At the AM05 level, GeSi₃C₃Sn (Pm) shows a DOS near E_F (about ±0.4 eV) of 0.084 states/eV per atom.
According to PBE, a (112̄0)-oriented trigonal LiNbO₃ surface (7.8 Å thick film) has an electron affinity of 4.12 eV. In the lab, LiNbO3 (R3c) shows an electron affinity of 1.5 eV.
At the HSE06 level, the (11-20) surface of GaAlPSb (P3m1) (6.2 Å film) shows a theoretical energy band gap of 1.12 eV.
According to PBE+D3(BJ), a Te_I center (site 3 of 6) in CuI (P3m1) (dopant: Te, 16.7%) has an a of 4.022 Å, a unit-cell edge length c of 21.16 Å, a mean distance between the dopant and its 4 nearest neighbours of 2.587 Å and a lattice volume change on a per-atom basis of -1.855 %.